titanium telluride TiTe₂, 2D sheet by HSEsol (remark: doubtful: this k-mesh is coarse for a metal) -> work function 4.92 eV